First-principles data

Q: What does DFT-PBEsol give for CaFe2OS2 [Pmmn]?
A: The net spin moment is 1.1 μ_B/atom.